| Crystal | Case | Theory | Remark | ¹⁷O quadrupolar coupling constant C_Q [MHz] |
|---|---|---|---|---|
| a-InGaZnO4 (low density, 5.24 g/cc) | O atom (bonded to 1 In and 2 Ga; 2.76 Å from the defect) at interstitial H (charge -1; as a hydroxyl; nearest metals Zn at 2.7 Å, In at 2.7 Å, Ga at 3.0 Å, Ga at 3.1 Å and In at 3.2 Å) | LAK on r2SCAN geometries | such values missed their lab check; a learned potential made the glass; metals trap two of the electrons, and in HSE06 such forms are almost never as stable as charge +1; includes a lasting rearrangement of the glass | 3.82 |